Simulation summary

- nitrided GeO$_{2}$ layer on (001)-oriented Ge, Ge atom (bonded to 3 Ge at 2.53 to 2.64 Å; 0.0 Å from the defect's centre; 0.5 Å into the Ge from the interface) at a Ge dangling bond (backed by three Ge) (charge -1; 0.5 Å into the Ge from the interface) in a stack: HSE06 ΔSCF (remark: atoms' shifts narrowly missed their lab check; one small model of the interface) core-level Ge 2p binding-energy shift (relative to the mean line inside the Ge without the defect) -0.96 eV